DFT (r2SCAN) run on Ca3CuZn (space group C2/m) finished: ρλ along the worst axis = 26.2 ×10⁻¹⁶ Ω m²
DFT (r2SCAN) run on PrPdGa (space group Pnma) finished: Ga quadrupolar coupling magnitude = 19.9 MHz, maximum gallium nuclear quadrupole resonance (NQR) frequency = 10.3 MHz
DFT (r2SCAN) run on Y3Ga4Al7 (space group C2/m) finished: 4d-projected local density of states at the Fermi level per eV per yttrium atom = 0.41, 4s-projected local density of states at the Fermi level per eV per gallium atom = 0.069, 4p-projected local density of states at the Fermi level per eV per gallium atom = 0.17, 3p-projected local density of states at the Fermi level per eV per aluminum atom = 0.14
r2SCAN+rVV10 run on C7H8CuN4S2 (space group P-1) finished: net magnetization = 0.0 μB/atom
DFT (r2SCAN) run on Cr2IrC (space group P63/mmc) finished: principal component of the electric field gradient at the chromium site = 1.06 ×10²¹ V/m², EFG asymmetry parameter η at the Cr site = 0.53, Cr quadrupolar coupling magnitude = 3.85 MHz, maximum chromium nuclear quadrupole resonance (NQR) frequency = 2.01 MHz, principal component of the electric field gradient at the carbon site = 0.46 ×10²¹ V/m², EFG asymmetry parameter η at the C site = 0.39
DFT (r2SCAN) run on Pt13In9 (space group C2/m) finished: density of states at the Fermi level = 0.32 per eV per atom
r2SCAN+rVV10 run on FrCu2Cl6 (space group C2/m) finished: energy above the ground-state hull = 10 meV atom⁻¹, crystal density = 4.08 g/cm3, formation enthalpy with spin-orbit coupling = -1.089 eV atom⁻¹
r2SCAN with spin–orbit coupling run on Cs2KNaH4 (space group P2/m) finished: magnitude of the valence-band spin splitting = 0.00 meV, valence-band linear Rashba/Dresselhaus spin-splitting coefficient = 0.00 eV Å, conduction-band spin splitting = 0.00 meV, spin-splitting strength α in the conduction band = 0.00 eV Å